First-principles data

| Compound | Case | Functional | Remark | Result |
|---|---|---|---|---|
| SiH2Br2* on ScSi(010) (Sc/Si termination, cell with c < a < b) | - | RPBE//rev-vdW-DF2 | the same calculation in rev-vdW-DF2 missed its lab check; an adsorbate has partly split; some starts fell apart, so it may be short-lived | E_ads (negative if bound) -2.17 eV; formation energy referenced to gas-phase HBr, SiH4 and H2 -3.56 eV |
| Cu(Me-amd) adsorbed on Al-terminated θ-CuAl2(001) precovered with 2.2 Me-amd per nm² | 1.83 nm² cell, Me-amd: N,N'-dimethylacetamidinate | RPBE//rev-vdW-DF2 | the same calculation in rev-vdW-DF2 missed its lab check on clean surfaces; the surface itself rearranges; it may split as it lands; the layer has a lower arrangement that the search missed | E_ads (negative if bound) -1.99 eV |
| hexafluoroacetylacetone (enol) adsorbed on fluorinated rutile SnO2(110), with 4.7 terminal F and 4.7 bridging F per nm² | 0.78 intact molecules per nm² | RPBE-D3//r²SCAN+rVV10 | not checked against measurements; the gap nearly closes, so it's sensitive to the cell and method; depends on the slab's thickness | adsorption energy E_ads (negative = exothermic) -0.37 eV |
| SiCl4 on NiSi2(111) with Si termination and an Ni precoverage of 15.6 per nm² | 1.15 nm² surface supercell | r²SCAN+rVV10//rev-vdW-DF2 | the same calculation in rev-vdW-DF2 missed its lab check on clean surfaces | E_ads (negative if bound) -1.10 eV |
| EtOH adsorbed on bare ZrN(100) | coverage 0.73 per nm², intact | rev-vdW-DF2 | the same calculation in r2SCAN+rVV10 missed its lab check | adsorption energy E_ads (negative = exothermic) -0.89 eV |
| XeF2 adsorbed on Ge(100)-(2×1), with one OH and one H on each dimer, and every OH on the same side of the row | coverage 0.78 per nm², intact | rev-vdW-DF2//r²SCAN+rVV10 | not checked against measurements; at best metastable, as a reacted form is lower in r2SCAN+rVV10 | adsorption energy E_ads (negative = exothermic) -0.42 eV |
| BCl3 adsorbed on amorphous Ta2O5 with 4.7 OH per nm² | coverage 0.79 per nm², intact | r²SCAN+rVV10 in VASP | not checked against measurements; one small patch, and a learned potential made the glass; the surface is metastable, as it has a lower form | adsorption energy E_ads (negative = exothermic) -1.64 eV |
| SiH2Cl2 on clean amorphous Al2O3 | 0.90 intact molecules per nm² | r²SCAN+rVV10 | not checked against measurements; one small patch, and a learned potential made the glass; at best metastable, as a reacted form is lower in r2SCAN+rVV10 | adsorption energy E_ads (negative = exothermic) -0.65 eV |
| SiH3Cl adsorbed on Ni/Si-terminated NiSi(111) precovered with 6.9 Cl per nm² | 1.16 nm² cell | RPBE//rev-vdW-DF2 | the same calculation in rev-vdW-DF2 missed its lab check on clean surfaces | E_ads (negative if bound) 0.18 eV; adsorption energy relative to that on the clean surface (positive = destabilized) 0.00 eV |
| Si2H6 on bare tetragonal rutile TiO2(110) | 0.87 intact molecules per nm² | RPBE-D3//r²SCAN+rVV10 | not checked against measurements; depends on the slab's thickness; at best metastable, as a reacted form is lower in r2SCAN+rVV10 | adsorption energy E_ads (negative = exothermic) -0.66 eV |
| N2 adsorbed on Rh(111) precovered with 1.9 (MeCp) per nm² | 1.57 nm² cell | optB88-vdW//rev-vdW-DF2 | the same calculation in rev-vdW-DF2 missed its lab check on clean surfaces | E_ads (negative if bound) -0.67 eV |
| SiH3(NMe2) adsorbed on α-cristobalite SiO2(101) with 4.9 NH2 per nm² | 0.61 intact molecules per nm² | ωB97M-V//r²SCAN+rVV10 | not checked against measurements; the surface is metastable, as it has a lower form | adsorption energy E_ads (negative = exothermic) -0.54 eV |
| ZrCl4 adsorbed on bare Ni(100) | coverage 1.04 per nm², intact | rev-vdW-DF2 | the same calculation in r2SCAN+rVV10 missed its lab check | adsorption energy E_ads (negative = exothermic) -2.67 eV |
| RuCp2 adsorbed on GaAs(110), with one OH on each top Ga and one H on each top As | 0.74 intact molecules per nm² | r²SCAN+rVV10 | not checked against measurements; the surface is metastable, as it has a lower form | adsorption energy E_ads (negative = exothermic) -0.66 eV |
| Ir(acac)3 adsorbed on B-precovered Ir(111) (23.0 B/nm²) | 1.61 nm² cell, acac: acetylacetonate | rev-vdW-DF2 | this method missed its lab check on clean surfaces; the layer has a lower arrangement that the search missed; the search may have missed a lower arrangement of the layer | E_ads (negative if bound) -2.00 eV |
| Al(CH3)2Cl adsorbed on the Al/Sc-terminated (111) surface of Al3Sc precovered with Al at 16.4 nm⁻² | 1.16 nm² surface supercell | r²SCAN+rVV10//rev-vdW-DF2 | the same calculation in rev-vdW-DF2 missed its lab check on clean surfaces; the surface itself rearranges; an adsorbed state may be short-lived | E_ads (negative if bound) -1.38 eV |
| cyclo[CH(CH3)CH2CH2CH2CH2] on D0₂₃ ZrAl3(110) with Al termination | - | RPBE//rev-vdW-DF2 | the same calculation in rev-vdW-DF2 missed its lab check | E_ads (negative if bound) 0.18 eV; E_form using CH4 gas and H2 gas as references 5.03 eV |
| Ti(OiPr)4 adsorbed on bare Si0.5Ge0.5(100), with buckled dimers (p(2×2)) | coverage 0.41 per nm², intact | HSE06-D3//r²SCAN+rVV10 | the same calculation in r2SCAN+rVV10 missed its lab check; one random arrangement of the alloy | adsorption energy E_ads (negative = exothermic) -2.74 eV |
| AlH3(N(CH3)3) adsorbed on Al-terminated γ-TiAl(110) precovered with 3.7 N(CH3)2 per nm² | 1.37 nm² surface supercell | r²SCAN+rVV10//rev-vdW-DF2 | the same calculation in rev-vdW-DF2 missed its lab check on clean surfaces; the layer rearranges into a higher form than its reference, and a lower one may exist; an adsorbed state may be short-lived; the slab's lower magnetic state isn't used | E_ads (negative if bound) -1.60 eV; adsorption energy relative to that on the clean surface (positive = destabilized) 0.56 eV |
| aniline adsorbed on bare tetragonal SrTiO3(001), TiO2-ended | 0.83 intact molecules per nm² | ωB97M-V//r²SCAN+rVV10 | the real surface's reconstruction is left out | adsorption energy E_ads (negative = exothermic) -1.64 eV |
| AlMe2(OiPr) adsorbed on bare β-Si3N4(0001) | 0.67 intact molecules per nm² | r²SCAN+rVV10 | not checked against measurements; counts from the monomer, though the vapour can be largely dimers; the surface is metastable, as it has a lower form; at best metastable, as a reacted form is lower in r2SCAN+rVV10 | adsorption energy E_ads (negative = exothermic) -5.40 eV |
| chd adsorbed on Ru(0001) precovered with 1.3 PhEt per nm² | 1.59 nm² cell, PhEt: ethylbenzene, chd: 1,3-cyclohexadiene | RPBE//rev-vdW-DF2 | the same calculation in rev-vdW-DF2 missed its lab check on clean surfaces | E_ads (negative if bound) 0.10 eV |
| CO on GaN(10-10) with OH on all top Ga sites and H on all top N sites, one per site | 1.01 intact molecules per nm² | RPBE-D3//r²SCAN+rVV10 | not checked against measurements; at best metastable, as a reacted form is lower in r2SCAN+rVV10 | adsorption energy E_ads (negative = exothermic) -0.21 eV |
| PtCl2(CO)2 adsorbed on Si-terminated PtSi(011) (axes b < a < c) precovered with 3.8 N(CH3)2 per nm² | 1.58 nm² surface supercell | RPBE//rev-vdW-DF2 | the same calculation in rev-vdW-DF2 missed its lab check on clean surfaces; an adsorbed state may be short-lived; it may split as it lands | E_ads (negative if bound) 1.10 eV |
| H2 adsorbed on Si-terminated Mo3Si(110) precovered with 17.7 H per nm² | 1.35 nm² cell | r²SCAN+rVV10//rev-vdW-DF2 | the same calculation in rev-vdW-DF2 missed its lab check on clean surfaces; an adsorbed state may be short-lived; the search may have missed a lower arrangement of the layer | E_ads (negative if bound) -0.37 eV; adsorption energy relative to that on the clean surface (positive = destabilized) 0.08 eV |
| AlEt3 adsorbed on bare monoclinic HfO2(001) | 0.95 intact molecules per nm² | r²SCAN+rVV10 | not checked against measurements; counts from the monomer, though the vapour can be largely dimers; the surface is metastable, as it has a lower form; at best metastable, as a reacted form is lower in r2SCAN+rVV10 | adsorption energy E_ads (negative = exothermic) -2.74 eV |
| SiH2Cl2 adsorbed on hydroxylated monoclinic ZrO2(001), with 7.5 bridging OH per nm² | coverage 0.93 per nm², intact | ωB97M-V//r²SCAN+rVV10 | not checked against measurements; partly dissociated, with a bond stretched by over 18% | adsorption energy E_ads (negative = exothermic) -2.06 eV |
| WO2_ad on the Si termination of tetragonal WSi2(112) already bearing O adatoms at an areal density of 12.1 nm⁻² | 1.24 nm² surface supercell | optB88-vdW//rev-vdW-DF2 | the same calculation in rev-vdW-DF2 missed its lab check on clean surfaces; the surface itself rearranges; the layer rearranges into a higher form than its reference, and a lower one may exist; an adsorbed state may be short-lived; may include a further rebuilding of the surface | E_ads (negative if bound) -4.90 eV |
| NF3 adsorbed on bare InP(110) | coverage 0.68 per nm², intact | HSE06-D3//r²SCAN+rVV10 | the same calculation in r2SCAN+rVV10 missed its lab check; at best metastable, as a reacted form is lower in r2SCAN+rVV10 | adsorption energy E_ads (negative = exothermic) -0.22 eV |
| W(CO)6 on Si(100)-(2×1) with each dimer atom capped by a single F | 0.85 intact molecules per nm² | RPBE-D3//r²SCAN+rVV10 | not checked against measurements | adsorption energy E_ads (negative = exothermic) -0.47 eV |
| SiH2I2 adsorbed on Ni-terminated δ-Ni2Si(100) (axes b < a < c) precovered with 5.7 CO per nm² | 1.05 nm² surface supercell | rev-vdW-DF2 | this method missed its lab check on clean surfaces; the layer rearranges into a higher form than its reference, and a lower one may exist; it may split as it lands | E_ads (negative if bound) -1.65 eV |
| Si2Cl6 on Si-terminated IrSi(011) (cell axes b < a < c) pre-covered with 19.1 Ir/nm² | 1.57 nm² surface supercell | r²SCAN+rVV10//rev-vdW-DF2 | the same calculation in rev-vdW-DF2 missed its lab check on clean surfaces; the surface itself rearranges | E_ads (negative if bound) -1.13 eV |